Computed values

4H-carborundum, C self-interstitial adjacent to the C self-interstitial, 4H polytype, charge +1, spin 1/2, about Cs symmetry, nucleus: C with 1 C at 1.43 Å and 3 Si at 1.83 to 1.86 Å, 2.38 Å from the atom with the most spin
functional: PBEsol on HSE06 geometries
¹³C Fermi contact term a: 6.59 MHz
b(¹³C) (where A∥ = a + 2b): 8.89 MHz
Voronoi spin population of the atom: 0.075 electrons